PET-OMat-S (machine-learned potential) run on tetragonal Ag2Ni2AsP in No. 99 finished: lowest ω_opt(Γ) (< 0 if imaginary) = 47.90 cm-1